Computed values

a-Si<sub>3</sub>N<sub>4</sub> surface at coverages of 4.3 nm⁻² for NH<sub>2</sub> and 4.3 nm⁻² for NH, etch step (*N)3Si(NH2) + HF(g) → (*N)2SiF(NH2) + *NH (HF breaking the Si-N back bond), Si site, reactant r(Si-N) = 1.73, 1.73, 1.79, 1.79 Å, rupture of the 1.79 Å bond, A<sub>cell</sub> = 1.16 nm²
functional: rev-vdW-DF2//r2SCAN+rVV10
remark: not checked against measurements; one patch of a glass that a learned potential made; one site of one small amorphous model; the surface is metastable, as it has a lower form
adsorption energy before reaction (negative if bound): -0.97 eV

OH-terminated α-cristobalite SiO<sub>2</sub>(101) bearing 4.9 single Si–OH groups per square nanometer, In atom (in CH5InN; bonded to N and C, and to 2 O of the surface) of the adsorbed product of the step O-InMe2* + NH3 → O-InMe(NH2)* + CH4 (earlier: InMe3 binds at O-H and loses Me as CH4), θ = 0.61 nm⁻²
functional: r2SCAN+rVV10
remark: the product may have lower forms
bond length In-N: 2.10 Å
bond length In-C: 2.13 Å
shortest bond length In-O (to the surface): 2.06 Å
longest bond length In-O (to the surface): 2.33 Å
height above the adsorbate-free surface's top heavy atom: 1.1 Å

ZrSi<sub>2</sub> (space group Cmcm), niobium dopant on a silicon site, lowest-energy inequivalent site
functional: DFT (r2SCAN)
Bader charge of Nb: 0.42 e
magnetic moment of Nb: 0 μB
relaxation volume: 8.8 Å³
shortest Nb-Si distance: 2.68 Å
shortest Nb-Zr distance: 2.78 Å

Zn2SnO4 (P4122) with Cl on 6.25% of the O sites (3.1×10²¹ cm⁻³), periodic array of neutral dopants, site beside 3 Zn and 1 Sn, at the undoped r2SCAN lattice, no spin-orbit coupling
functional: DFT (r2SCAN)
remark: not checked against measurements
shift on doping of the fourth-lowest level into which the valence band edge splits: 0.049 eV
spectral weight of the fourth-lowest level into which the valence band edge splits: 30 %

gaseous CrCp(CO)(NO)⁺, doublet, cation of: carbonyl(cyclopentadienyl)(nitrosyl)chromium
functional: ωB97X-D3(BJ)
remark: a ground state's spin is unsure
Hirshfeld spin population on the carbonyl ligand: 0.04
Hirshfeld spin population on the nitrosyl ligand: -1.04

wurtzite AlN with Mg on 8.33% of the cation sites and Si on 8.33% of the cation sites, (0001) film at -2% biaxial strain, one quasi-random Al40Mg4Si4N48 cell, uniform polarization reversal through the layered hexagonal structure
functional: HSE06 on r2SCAN+rVV10 geometries
calculated band gap (at the transition state): 4.67 eV

interstitial O close to the interface of Al<sub>2</sub>O<sub>3</sub> on the Ga-terminated (001) surface of GaAs, 2.4 Å into the GaAs from interface 2, the lower cation-terminated (001) face of GaAs against Al2O3, bonded to 1 As + 1 Ga at charge 0, bonded to 4 Ga at charge -2
functional: hybrid DFT (HSE06)
remark: one site in one model; one charge is only metastable; its depth differs with its charge; this method missed its lab check; includes rebonding
mass-weighted displacement ΔQ between the charge states (0/-2): 23.8 amu^½ Å

wurtzite AlN (space group P63mc), Be on Al's site next to Li on Al's site, in its lowest form at each charge
functional: DFT (r2SCAN)
remark: the pair may not be bound; not checked against measurements
transition level above valence band (-1/-2): 1.17 eV
pressure coefficient of the transition level's height above the valence band (-1/-2): 3 meV/GPa
pressure coefficient of the transition level's depth below the conduction band (-1/-2): 39 meV/GPa

GaN, layered hexagonal, buckling suppressed by constraint, In dopant on 16.7% of cation sites, +3% biaxial strain relative to the wurtzite phase's (0001) plane, one Ga<sub>40</sub>In<sub>8</sub>N<sub>48</sub> SQS cell
functional: DFT (PBEsol)
remark: not checked against measurements
lattice constant a: 3.338 Å
lattice constant c: 4.881 Å

O interstitial close to the SiO<sub>2</sub>/Si(001) interface, 1.5% biaxially strained in tension, located 5.1 Å inside the amorphous SiO<sub>2</sub> layer from interface 2, coordinated by 1 O + 1 Si at charge 0 and by 2 Si at charge -2
functional: hybrid DFT (HSE06)
remark: one site in one model; the defect moves or rebonds away from this site; not converged with the cell's size; its depth differs with its charge; this method missed its lab check
effective correlation energy U (charge -1): 0.66 eV

Si(100)-(2×1), with one H on each dimer atom, surface Si atom (bonded to 3 Si, and to Ni of the adsorbate; level with the adsorbate-free surface's top heavy atom) beside the adsorbed product of the step Si-H* + Ni(iPr-amd)2 → Si-Ni(iPr-amd)* + HiPr-amd (iPr-amd = N,N'-diisopropylacetamidinato), coverage 0.85 per nm²
functional: r2SCAN ΔSCF on r2SCAN+rVV10 geometries
remark: its lab check passed, but had no case like this; the product may have lower forms
core-level Si 2p3/2 binding energy (from the vacuum level of the adsorbate-free surface, calibrated to one measured line): 103.45 eV
core-level Si 2p3/2 binding-energy shift (relative to the substrate's own line): -0.40 eV
initial-state part of the Si 2p3/2 shift (relative to the substrate's own line): -0.33 eV
final-state (screening) part of the Si 2p3/2 shift (relative to the substrate's own line): -0.07 eV

reaction Rh(EtCp)(cod)* + H* → Rh(cod)* + EtCpH* on Rh(211), EtCpH: 1-ethylcyclopentadiene, cod: 1,5-cyclooctadiene
functional: harmonic transition-state theory on RPBE//rev-vdW-DF2
remark: the saddle is only one stage's, and another may be higher; a lower path, on which other bonds change too, may exist; the barrier may be far too high, as the path may not begin at the reactant's lowest pose; DFT didn't follow the whole path
log10 of the backward rate constant in s⁻¹ (300 °C, per site at unit coverages): -14.4

reaction 1/2 [Cu(Me-amd)]2(g) + 1/4 O2(g) → Cu(s) + 2/3 HMe-amd(g) + 1/3 CH3NC(CH3)NCO(g) + 1/6 H2O(g), HMe-amd: N,N'-dimethylacetamidine, Me-amd: N,N'-dimethylacetamidinate
functional: ωB97M(2) with measured sublimation enthalpies
remark: the same calculation in ωB97M-V missed its lab check
reaction enthalpy at 298 K: -0.90 eV

HfC (space group Fm-3m), vacancy-assisted aluminum migration, on the Hf sublattice, in a pair with one Hf vacancy
functional: optB86b-vdW on r2SCAN geometries
remark: not checked against measurements
solute-vacancy binding energy (positive if they attract): 1.25 eV

outward diffusion of H at the Al-terminated NiAl(100) surface, 1.5 H atoms/nm², from its most stable site up to 2.15 Å deep to that on the surface, no tunneling
functional: rev-vdW-DF2 + harmonic transition-state theory
remark: not checked against measurements
log10 of the rate constant in s⁻¹ (200 °C): 12.1
log10 of the rate constant in s⁻¹ (300 °C): 12.3
log10 of the rate constant in s⁻¹ (400 °C): 12.4

wurtzite GaN, defect pair of an arsenic dopant on a nitrogen site and an iron dopant on a gallium site, charge +1, spin 2, about C3v symmetry, nucleus: N with 4 Ga at 1.97 to 2.00 Å, 2.66 Å from the atom with the most spin
functional: hybrid DFT (HSE06)
remark: may be spin-contaminated
principal ¹⁴N hyperfine value (smallest in size): 0.59 MHz
principal ¹⁴N hyperfine value (middle in size): 0.59 MHz
principal ¹⁴N hyperfine value (largest in size): 1.91 MHz
core-polarization part of the isotropic ¹⁴N hyperfine coupling: -0.28 MHz

reaction Al(MeCp)I* → AlI* + (MeCp)* on Al-terminated D023-ZrAl3(110)
functional: harmonic transition-state theory on r2SCAN+rVV10//rev-vdW-DF2
remark: the same calculation in rev-vdW-DF2 missed its lab check on barriers
log10 of the forward rate constant in s⁻¹ (200 °C): 7.5
log10 of the forward rate constant in s⁻¹ (300 °C): 8.3
log10 of the forward rate constant in s⁻¹ (400 °C): 8.9
log10 of the backward rate constant in s⁻¹ (300 °C, per site at unit coverages): 9.7

short-circuited TiN(111)/wz-Al<sub>0.67</sub>Sc<sub>0.33</sub>N(0001)/TiN(111) heterostructure with each electrode terminated by its Ti plane, 8 cation planes thick, ordered alloy with zigzag chains of the rarer cation, rock-salt TiN strained to fit the film, single domain, with Si in place of all the outermost cations at its top interface, polarized away from the top interface
functional: r2SCAN+rVV10
remark: not checked against measurements; the electrode is strained by up to 5.6%; an interface reacted; carriers spilled into the film in r2SCAN+rVV10, so barriers and fields reflect a pinned band edge, not the interface
out-of-plane zero-field polarization of the structure in the film's middle (counted from the layered hexagonal structure): 117.9 μC/cm²
electric displacement field in the film's middle: 124.7 μC/cm²

2H-MoS<sub>2</sub> (P63/mmc) with a substitutional Fe_Mo density of 7.7×10²⁰ cm⁻³ (4.17% of the Mo sublattice), bulk layered crystal, periodic neutral dopants, undoped r2SCAN+rVV10 lattice, site symmetry mm2, no SOC
functional: r2SCAN on r2SCAN+rVV10 geometries
remark: not checked against measurements; another form is close in energy, and other methods may prefer it; one dopant per cell can't show mixed charge states
number of free carriers per dopant in the host's bands: 0.00

amorphous In-Ga-O with In:Ga = 1:2, O atom (bonded to 2 In and 2 Ga; 2.80 Å from the defect) at an O vacancy holding one H (charge +1; as H on metal; the missing O was bonded to 2 Ga; nearest metals Ga at 1.8 Å, Ga at 2.0 Å, Ga at 2.7 Å, In at 3.3 Å and In at 3.6 Å)
functional: DFT (r2SCAN)
remark: such values missed their lab check; a learned potential made the glass
quadrupole coupling C_Q of ¹⁷O: -3.26 MHz
field-gradient asymmetry η: 0.64

an extra N atom in amorphous Ru80P20, mean over cells, without zero-point energy
functional: DFT (r2SCAN)
remark: not checked against measurements; a learned potential made the glass
solution energy at the most stable site (per atom, from N2 gas): 0.42 eV

CH3CH2I adsorbed on Mo(110) precovered with 4.5 N(CH3)2 per nm², 1.12 nm² cell
functional: rev-vdW-DF2
remark: this method missed its lab check on clean surfaces; the program warned about an electronic state; the layer rearranges into a higher form than its reference, and a lower one may exist
adsorption energy (negative if bound): -0.60 eV
change in adsorption energy from the clean surface (positive if weaker): 0.81 eV

bilayer of WSiGeN4 (N-Ge-N-W-N-Si-N from the bottom) on MoSi2N4 sliding from AbBcBbA BcCaCcB to AbBcBbA CaAbAaC stacking, stacking written from the bottom layer up, anion sites capitalized, lattice mismatch fully accommodated by strain
functional: DFT (LDA)
remark: not checked against measurements
lattice constant: 2.905 Å
change in the electrostatic potential step (vacuum above minus below): -233.3 mV
switchable 2D polarization (half the magnitude of the change in the vertical dipole per area): 1.033 pC/m
sliding barrier (out of AbBcBbA BcCaCcB stacking): 13.64 meV per unit cell
sliding barrier per area (out of AbBcBbA BcCaCcB stacking): 1.867 meV/Å²
sliding barrier (out of AbBcBbA CaAbAaC stacking): 8.20 meV per unit cell

rhodium interstitial in amorphous Si<sub>4</sub>O<sub>5</sub>N<sub>2</sub>, charge q = -1, E<sub>F</sub> − E<sub>VBM</sub> = E<sub>g</sub>/2, mean of the per-cell minimum-energy sites
functional: HSE06 on r2SCAN geometries
remark: not checked against measurements; a learned potential made the glass
solution energy (against a free Rh atom): -2.32 eV

WSi2, step along [1-10] on the (110) surface, C11b structure, unreconstructed, one layer high, from the vicinal (3 3 -2) surface with terraces 11.7 Å wide, lowest-energy edge termination in PBEsol at midway chemical potentials, whose least coordinated atom is Si with 5 neighbours, with 1 more Si atom per period than the crystal and its terraces would have
functional: r2SCAN+rVV10 on rescaled PBEsol geometries
remark: this method missed its lab check; not converged with the slab's thickness or the k-mesh; the unreconstructed terrace may be unstable against steps
step formation energy per period (chemical potentials midway between the pure elements' limits): -18 meV

In/Zn(0001) (single adatom, B step, triangular microfacet)
functional: transition-state theory on PBEsol with r2SCAN+rVV10's prefactor
remark: the same calculation in r2SCAN+rVV10 missed its lab check on barriers; the prefactor is assumed, and may be tenfold off
rate per path of descending the step by exchange (25 °C): 5e+08 s⁻¹
rate per path of descending the step by exchange (100 °C): 2.2e+09 s⁻¹
rate per path of descending the step by exchange (250 °C): 1.3e+10 s⁻¹
rate per path of descending the step by exchange (400 °C): 3.3e+10 s⁻¹

initially clean Ge(100)-p(2×2) with buckled dimers after adsorption of 3.1 S atoms per nm², reaction H2S(g) → S(surface) + H2(g), 1.28 nm² supercell
functional: r2SCAN+rVV10
remark: this method missed its lab check on metals; a rebuilt layer, which a real surface needn't reach
mean reaction energy (from zero up to this coverage): -0.96 eV

the reaction cyclo[CH(SiI)CHCHCHCH]* → cyclo[CH(Si)CHCHCHCH]* + I* on Si-terminated Mo5Si3(110)
functional: optB88-vdW//rev-vdW-DF2
remark: not checked against measurements; a bond is so stretched that an adsorbate may be little more than its pieces
reaction energy (each species adsorbed separately): -0.65 eV

CuAu-type In<sub>0.5</sub>Ga<sub>0.5</sub>As, palladium dopant on a gallium site, ordered model with indium and gallium on alternate (001) planes (actual alloy mostly disordered), defect charge -1
functional: DFT (r2SCAN)
remark: such values missed their lab check, which had only other elements; one k-point can split like atoms by about 0.3 eV
initial-state In 3d binding-energy shift from the perfect crystal (mean over 4 atoms 4.0 Å from the defect's centre): -0.21 eV
initial-state In 3d binding-energy shift from the perfect crystal (mean over 4 atoms 4.1 Å from the defect's centre): -0.21 eV
initial-state Ga 2p binding-energy shift from the perfect crystal (mean over 4 atoms 4.3 Å from the defect's centre): -0.46 eV

α-AlF3(01-12) with one added AlF3 unit, ligand transfer F* + TiCl4 → Cl* + TiFCl3, which hands Cl to the added Al atom (originally bonded to 5 F; already with 1 Cl in place of as many F), 1.92 nm² cell
functional: rev-vdW-DF2//r2SCAN+rVV10
remark: r2SCAN+rVV10 missed its lab check on barriers; a higher saddle may lie on the way; a lower path may exist; the barrier may be largely the molecule's release from another site
activation barrier (from the adsorbed state): 1.48 eV
transition-state energy (relative to the separated reactants): 0.22 eV
reverse barrier (from the adsorbed products): 1.44 eV
overall barrier (largest rise from any state to a later one, desorption included): 1.56 eV

MgO (space group Fm-3m), N on O's site next to interstitial H, charge -1, spin 1/2, about Cs symmetry, nucleus: Mg with 1 H at 1.88 Å and 6 O at 2.08 to 2.19 Å, 1.88 Å from the atom with the most spin, mean of 2 alike
functional: hybrid DFT (HSE06)
remark: this charge is never the stable one
quadrupole coupling eQVzz/h of ²⁵Mg: -1.67 MHz
field-gradient asymmetry η: 0.63
net spin on the atom (in its Voronoi cell): -0.001 electrons
net s spin on the atom (in its PAW sphere): -0.001 electrons
net d spin on the atom (in its PAW sphere): 0.002 electrons

the reaction Mo(NH2)(CO)4* → Mo(CO)4* + NH2* on Mo/N-terminated β-Mo2N(001)
functional: r2SCAN+rVV10//rev-vdW-DF2
remark: this method puts whole depositions too far uphill; a ligand is bound by another atom than usual; a bond is so stretched that an adsorbate may be little more than its pieces
reaction energy (each species adsorbed separately): 0.45 eV